At the GGA-PBEsol level, (Sc, Cl) co-doped rutile TiO2 with 1 Sc replacing Ti and 1 Cl replacing O in 16 formula units (lowest-energy ordering found, stress-free Cm structure, ideal rutile setting with a ≤ b, clamped single-domain response at 0 K) (remark: the same calculation in r2SCAN+rVV10 missed its lab check; the rutile cell can't hold a distortion that may lower it; the cell is polar, so this may be a frozen ferroelectric's response; undoped rutile TiO2 comes out much too soft) shows an orientationally averaged static dielectric constant of 150, a static dielectric constant ε_0 in the a direction of 143, a static relative permittivity along the b axis of 143 and a zero-frequency relative permittivity for E ∥ c of 165.
According to LAK on r2SCAN geometries, an O atom (bonded to 3 In and 1 Zn; 3.05 Å from the defect) at interstitial H (charge -1; as H on metal; nearest metals Zn at 1.7 Å, In at 1.8 Å, In at 2.6 Å, In at 3.3 Å and Ga at 3.7 Å) in amorphous InGaZnO_x (In/Ga/Zn molar ratio 3/2/1) (remark: such values missed their lab check; a learned potential made the glass; usually not the lowest form at this charge) has a C_Q (e²qQ/h) of ¹⁷O of -1.03 MHz.
According to harmonic transition-state theory on optB88-vdW//rev-vdW-DF2, the elementary step CpAl(CH3CH(CH2)CH3)2* → CpAl(CH3CH(CH2)CH3)* + CH3CH(CH2)CH3* over CoAl(110) with mixed Al/Co termination (remark: the same calculation in rev-vdW-DF2 missed its lab check on barriers; an adsorbate's ring lies on the surface, and has nearly left its metal) has a log10 of the rate constant of the forward reaction in s⁻¹ at 200 °C of 7.9, a log10 of the rate constant of the forward reaction in s⁻¹ at 300 °C of 8.7 and a log10 of the rate constant of the forward reaction in s⁻¹ at 400 °C of 9.3.
At the r²SCAN level, solute Ge atoms in Hf (No. 194) (remark: this method missed its lab check on differences between solutes) shows an equilibrium activation energy for diffusion by the vacancy mechanism, relative to its most stable site of 3.19 eV.
At the DFT-LDA level, Ba-substituted perovskite SrTiO3 (4 Ba on Sr sites per 8 formula units) (one quasi-random cell, (110) film clamped to the lattice of SrRuO3, space group Ama2, pseudocubic axes a ≤ b, single domain at 0 K and fixed strain) (remark: the same calculation in r2SCAN+rVV10 missed its lab check; functionals disagree over twofold along one direction; functionals give different space groups; for one orientation of the dopants; the cell is polar, so this may be a frozen ferroelectric's response; omits the quantum motion that keeps real SrTiO3 non-polar) shows an orientationally averaged static dielectric constant of 207, a zero-frequency dielectric constant for E ⊥ film plane of 149, a static dielectric constant ε_0 in the a direction of 166, a static relative permittivity along the b axis of 166 and a zero-frequency relative permittivity for E ∥ c of 288.
At the LAK on r2SCAN geometries level, magnesium-doped GaAlAs2 (P-4m2) containing 3.4×10²⁰ cm⁻³ of substitutional Mg_Al (3.12% of that sublattice) (ordered alloy supercell, periodic charge-neutral doping, pristine r2SCAN lattice constants, SOC not included) (remark: the same calculation in HSE06 missed its lab check) shows a blue shift of the absorption edge of 0.108 eV, a hole optical mass of 0.516 m_0 and a Drude plasma frequency of 0.956 eV.
At the r2SCAN+rVV10 level, the reaction AlCl3(g) + H* → AlCl2* + HCl(g) (exchange with a surface group; the molecule's Cl atom bonds to the surface group's H atom, and the rest of the molecule stays on the surface) at a surface In atom on H-terminated InN(0001) (θ_H = 0.75 ML, cell area 1.30 nm²) shows a difference in zero-point energy between the transition state and the adsorbed state of -0.07 eV, a zero-point energy correction to the transition-state energy relative to the separated reactants of -0.02 eV, a zero-point vibrational energy (ZPVE) correction to the adsorption energy of the reactant before it reacts of 0.05 eV and a zero-point energy correction to the reaction energy from the separated reactants to the separated products of 0.01 eV.
At the RPBE level, an O-on-S substitution next to a F-on-S substitution in 2H-MoS2 (2H polytype, at the measured lattice, charge -1, Cs symmetry, local vibrational mode: the 2nd highest of 4) (remark: may lie within the host's longitudinal optical band) shows an ω_harm of 483 1/cm.
At the GGA-PBEsol level, the band of the bend of OH bonded to Si (one mode per cell) at the reacting site before the step O-H* + (O)2MoCl3* → (O)3MoCl2* + HCl (earlier: MoCl5 binds at O-H and loses Cl as HCl, then the grafted group loses Cl as HCl to another O-H) on amorphous SiO2 with 4.1 OH per nm² (1.5 nm² cell) (remark: such values missed their lab check in r2SCAN+rVV10; one small patch, and a learned potential made the glass) shows a harmonic vibrational wavenumber ν̃ of 1043 1/cm.
At the GGA-PBEsol level, TiO2:Mg,W (rutile, 1 Mg_Ti + 1 W_Ti in 16 f.u.) (lowest-energy arrangement found, fully relaxed cell, Fmm2) (remark: not checked against measurements) shows a theoretical band gap E_g of 1.94 eV.
At the rev-vdW-DF2 level, the reaction SiH4* → SiH3* + H* on Si-terminated CoSi2(111) precovered with 3.4 acac per nm² (1.49 nm² cell, acac: acetylacetonate) (remark: this method missed its lab check on clean surfaces' barriers; the surface itself rearranges; the layer rearranges into a lower form than its reference; the layer has a lower arrangement that the search missed; counts from the reactant's rearranged layer; the top may be too high, as its layer is in a higher form than the reactant's) shows an energy barrier for the surface reaction from the adsorbed initial state of 1.48 eV.
At the HSE06 ΔSCF on r2SCAN geometries level, a Zn atom (neighbours O at 1.85, 1.88 and 1.89 Å; nearest metal Zn at 2.88 Å; 2.35 Å from the defect) at an O vacancy (charge +2; the missing O was bonded to 1 In and 2 Zn; nearest metals In at 2.1 Å, Zn at 2.3 Å, Zn at 2.4 Å, Zn at 3.1 Å and Zn at 3.1 Å) in amorphous In-Zn oxide (In:Zn = 1:5) (remark: not checked against measurements; a learned potential made the glass; without the cell's charged background, about 0.2 eV higher per unit of positive charge) shows a core-electron binding energy shift ΔCEBE of Zn 2p from the Zn mean in the defect-free film of 0.51 eV.